Simulation summary

r2SCAN+rVV10 gives the band of the antisymmetric N-H stretch of hydrogen-bonded NH2 bonded to Si (one mode per cell) at the reacting site before the step N-H* + HfCl4 → N-HfCl3* + HCl on amorphous Si3N4 with surface NH2 (4.3 nm⁻²) and NH (4.3 nm⁻²) (1.2 nm² cell) (remark: such values missed their lab check in r2SCAN+rVV10; one small patch, and a learned potential made the glass) a harmonic wavenumber of 3643 cm-1 and a harmonic wavenumber with D in place of H of 2690 cm-1.
transition-state theory on r2SCAN+rVV10 gives the reaction O-H* + SiH3(NiPr2) → O-SiH3* + HNiPr2 (first ligand exchange) on Si0.5Ge0.5 (100) with each dimer carrying OH on its Si atom and H on its Ge atom, alternating from one side of the row to the other (1.22 nm² cell) (remark: this method missed its lab check on barriers; one random arrangement of the alloy) a log10 of the rate constant of crossing the barrier in s⁻¹ (from the adsorbed state, 100 °C) of 6.5, a log10 of the rate constant of crossing the barrier in s⁻¹ (from the adsorbed state, 200 °C) of 7.7, a log10 of the rate constant of crossing the barrier in s⁻¹ (from the adsorbed state, 300 °C) of 8.4 and a log10 of the rate constant of crossing the barrier in s⁻¹ (from the adsorbed state, 400 °C) of 9.0.
optB88-vdW on rev-vdW-DF2 geometries predicts that an ordered monolayer of the carboxylic acid C9H18O2 (R-COOH → RCOO* + ½ H2, R = octyl) on bare (100) surface of TiC (5.36 molecules per nm², 1 per cell) (remark: this kind of calculation missed its lab check; such changes were mostly too negative; noisy by about 0.05 eV) has a change in work function on coating of -0.34 eV.
PBE0-D3(BJ)//ωB97X-D3(BJ) gives the formation of Co(PF3)4 and HCl from CoH(PF3)4 and a free Cl atom via gas-phase abstraction (remark: the same calculation in ωB97M-V missed its lab check on transition metals' reaction enthalpies) a reaction enthalpy at 298 K of -150.2 kJ/mol.
DFT (r2SCAN) gives the (Si_Al + Si_Al) complex in cubic AlAs (charge 0, Cs symmetry, local vibrational mode: the 3rd highest of 6 found about its light atoms, mostly of atoms other than the defect's Si and Si, in a phonon gap) (remark: the defect has a further local mode, which wasn't calculated) a share of the mode's kinetic energy (on an Al 2.98 Å from the defect's Si) of 0.21, a share of the mode's kinetic energy (on an Al 2.96 Å from the defect's Si) of 0.17, a share of the mode's kinetic energy (on an Al 2.92 Å from the defect's Si) of 0.11, a share of the mode's kinetic energy (on the defect's Si with the longer distance to its nearest As) of 0.06, a share of the mode's kinetic energy (on a nearby As, the higher in share of 2 such) of 0.06 and a share of the mode's kinetic energy (on a nearby As, the lower in share of 2 such) of 0.05.
r2SCAN+rVV10 on r2SCAN geometries gives cleavage through a sheet of Mn on Ru sites in the (0001) plane of Ru in P63/mmc (3.95 Mn per nm² or 1 per 4 primitive cells of the plane, neutral cell, cut between atomic planes 2.13 Å apart) (remark: not checked against measurements; r2SCAN probably overstates the clean faces' magnetism) a relaxed work of separation (both faces together) of 6.16 J/m².
DFT (r2SCAN) gives the (Nb_W + N_S) complex in tungstenite (WS2) in P63/mmc (2H polytype, at the measured lattice, charge 0, Cs symmetry, local vibrational mode: the 5th highest of 5, mostly of atoms other than the defect's N, in a phonon gap) a share of the mode's kinetic energy (on a Nb 2.04 Å from the defect's N) of 0.43, a share of the mode's kinetic energy (on a nearby W, the higher in share of 2 such) of 0.08, a share of the mode's kinetic energy (on a nearby W, the lower in share of 2 such) of 0.08, a share of the mode's kinetic energy (on a W 1.99 Å from the defect's N, the higher in share of 2 such) of 0.03 and a share of the mode's kinetic energy (on a W 1.99 Å from the defect's N, the lower in share of 2 such) of 0.03.
DFT (r2SCAN) gives an H-decorated N dangling bond with two Si neighbours near the interface of Si3N4 on the polar surfaces of Al0.25Ga0.75N (2.6 Å into the amorphous Si3N4 from interface 2, the N face, (000-1), of Al0.25Ga0.75N against Si3N4) (remark: one site in one model; shallow levels aren't counted; a lower structure may be missing; a form with H as a separate proton is probably lower) a stable charge across the gap of Al0.25Ga0.75N of 0.00 e.
r2SCAN on HSE06 geometries predicts that Se_O in monoclinic HfO2 (charge -1, spin 1/2, on the O site with 3 Hf at a mean 2.08 Å, about C1 symmetry, nucleus: Hf with 6 O at 2.13 to 2.25 Å and 1 Se at 2.47 Å, with the most spin) has a net spin on the atom (in its Voronoi cell) of 0.309 electrons.
ωB97M-V//ωB97X-D3(BJ) predicts that the post-reaction adduct of the vapor-phase protonolysis Sn(N(CH3)2)4 + N2H4 → Sn(N(CH3)2)3(NH2NH) + HN(CH3)2 (singlet) (remark: not checked against measurements) has an enthalpy at 298 K relative to the separated reactants of -45.6 kJ/mol.
HSE06 ΔSCF on r2SCAN+rVV10 geometries gives a Cl atom (in Cl4Ta; bonded to Ta) of the adsorbed product of the step O-H* + TaCl5 → O-TaCl4* + HCl on α-cristobalite SiO2 (101) with silanol number αOH = 4.9 nm⁻² (single silanols) (coverage 0.61 per nm²) (remark: not checked against measurements; the product may have lower forms) a core-level Cl 2p3/2 binding-energy shift (relative to Cl bonded to Ta in gaseous TaCl5, a mean over 5 such atoms) of -0.56 eV.
ωB97M-V/C-PCM//B3LYP-D4 gives Zr-O bond breaking by H2O in the water-solvated Zr(OH)3-OZr(OH)3 cluster model of ZrO2 (2 further explicit waters, in pure water, hydrolysis) (remark: this method missed its lab check; in ωB97M-V/SMD it lies below a neighboring minimum, so is no barrier from that side; includes the metal's uptake of water; the metal may hold too few waters; forms with a further bridge, which can be much lower, were left out) a Gibbs energy of the transition state relative to the separated reactants (Zr-O breaks, 25 °C) of -28.9 kJ/mol.
HSE06 on r2SCAN geometries gives an O atom (bonded to 3 In and 1 Zn at 2.11 to 2.20 Å) in amorphous multicomponent oxide with In, Ga and Zn cations in a mole ratio of 1:2:1 (defect-free, quenched sample 8) (remark: such values missed their lab check; a learned potential made the glass) a quadrupole coupling C_Q of ¹⁷O of -2.00 MHz.
harmonic transition-state theory on RPBE//rev-vdW-DF2 predicts that the reaction Al(CH3)3* → Al(CH3)2* + CH3* on Al-terminated γ-TiAl(110) precovered with 8.8 CH3 per nm² (1.37 nm² cell) (remark: the layer has a lower arrangement that the search missed; the saddle has no imaginary mode on a rigid slab; the surface itself rearranges; the layer rearranges into a higher form than its reference, and a lower one may exist; the search may have missed a lower arrangement of the layer; may include a further rebuilding of the surface; the layer is metastable; may be too fast, as any rise to the separated fragments isn't counted) has a log10 of the reaction probability per collision from the gas (300 °C, if the layer doesn't block it) of -44.1.
r2SCAN-D4//ωB97X-D3(BJ) predicts that the gas-phase ion-pair formation e⁻ + Cu(hfac)2 → Cu(hfac)⁺ + hfac⁻ + e⁻ (hfac: hexafluoroacetylacetonato) (remark: not checked against measurements) has a thermochemical threshold energy at 0 K of 8.01 eV.
DFT (r2SCAN) gives Se-doped BAs (F-43m, 3.12% of As sites substituted, 1.1×10²¹ cm⁻³) (periodic array of neutral dopants, at the undoped r2SCAN lattice) (remark: not checked against measurements) a mean linear lattice strain if the cell were freed of 0.044 %, a linear lattice strain per dopant density of 0.38 Å³ and a calculated change in the band gap from the dopants' lattice strain alone of 0.001 eV.